Simulation summary

r2SCAN gives the W impurity at a coherent Rh(111)–Ru(0001) interface (one solute atom per 0.75 nm², matched at 1:1 surface cells, rotated by 0°, Ru strained by -0.6% and -0.6%) (remark: not checked against measurements; an idealized interface, with no sites tried inside the Ru; the host has moments that may be an artifact; the conductor would break within itself first) a free-surface segregation energy from a substitutional site in bulk Rh (negative if bound) (solute on the Ru fracture surface) of 2.78 eV.

r2SCAN predicts that Cu at the coincidence interface of Rh(111) with TiN(001) (one solute atom per 1.00 nm², matched at 16:11 surface cells, rotated by 4.3°, TiN strained by 2.4% and -0.8%) (remark: not checked against measurements; an idealized interface, with no sites tried inside the TiN; the host has moments that may be an artifact; may not be fully relaxed) has a free-surface segregation energy from a substitutional site in bulk Rh (negative if bound) (solute on the Rh fracture surface) of -0.37 eV.

r2SCAN gives Al segregated to the coincidence interface between Rh(111) and Ti(0001) (one solute atom per 1.00 nm², matched at 16:13 surface cells, rotated by 13.9°, Ti strained by 1.6% and 1.6%) (remark: not checked against measurements; an idealized interface, with no sites tried inside the Ti; the conductor would break within itself first) a free-surface segregation energy from a substitutional site in bulk Rh (negative if bound) (solute on the Ti fracture surface) of 2.07 eV.

r2SCAN predicts that Cr segregant at the Σ11 (113)[1-10] STGB in fcc Rh (one solute atom per 0.84 nm²) (remark: not checked against measurements) has a free-surface segregation energy from a substitutional site in bulk Rh (negative if bound) (solute at its most stable site on either fracture surface) of -0.12 eV.

r2SCAN predicts that In at the Rh/α-Al2O3 coincidence phase boundary, (111) plane of Rh against the Al-terminated (0001) plane of α-Al2O3 (one solute atom per 0.75 nm², matched at 3:1 surface cells, rotated by 30°, Al2O3 strained by -2.2% and -2.2%) (remark: not checked against measurements; an idealized interface, with no sites tried inside the Al2O3; the cell's two interfaces act on each other across the thin layer; a lower structure may exist; a lower, rearranged form isn't counted; the host has moments that may be an artifact) has a free-surface segregation energy from a substitutional site in bulk Rh (negative if bound) (solute on the Rh fracture surface) of -1.34 eV.